First-principles data

With the learned potential PET-MAD, at its own relaxed structure and not DFT's, we obtain for Zn2LaSiP (P3m1, No. 156) a V_atom (MLIP) of 20.88 Å3/atom, a MLIP formation energy of -0.652 eV atom⁻¹ and an energy relative to competing phases (MLIP) of 97 meV/atom.